First-principles data

Calculations on the reaction Ru(PhEt)(chd)* → Ru(cyclo[C(CHCH3)CHCHCHCHCH])(chd)* + H* on Ru(0001) precovered with 10.1 H per nm² (1.59 nm² cell, PhEt: ethylbenzene, chd: 1,3-cyclohexadiene) with optB88-vdW//rev-vdW-DF2 (remark: the same calculation in rev-vdW-DF2 missed its lab check on clean surfaces' barriers; the search may have missed a lower arrangement of the layer; any barrier to entering the layer is left out) yield a TS energy vs. gas-phase reactant of -1.10 eV.
Calculations on SiH4* → SiH3* + H* on Mo(321) with RPBE//rev-vdW-DF2 (remark: the path may rise further; it probably has a faster way to split; only an estimate, as no saddle converged; a reactant or product has no intact minimum) yield a TS energy vs. gas-phase reactant of -1.59 eV.